{"compound": "OH-terminated amorphous SiO2 (4.1 OH nm⁻²)", "system": "band of the bend of OH bonded to Si (mixed with the antisymmetric Si-O stretch of OH bonded to Si; the 3rd highest in wavenumber of 3 such; one mode per cell) at the reacting site after the step (O)2Hf(NEtMe)2* + H2O → (O)2Hf(NEtMe)(OH)* + HNEtMe (earlier: Hf(NEtMe)4 binds at O-H and loses NEtMe as HNEtMe, then the grafted group loses NEtMe as HNEtMe to another O-H), 1.5 nm² cell", "method": "rev-vdW-DF2", "remark": "not checked against measurements; one small patch, and a learned potential made the glass; the product may have lower forms", "IIR per cell (E ⊥ surface) [km/mol]": 0.7}